Calculated properties

DFT (PBE) gives tetragonal Zn2Co2La (#139) a magnetic moment per atom of 0.00 Bohr magnetons per atom. r²SCAN+U gives Ba2CoSi2O7 (P-421m) a magnetic moment per atom of 0.00 Bohr magnetons per atom.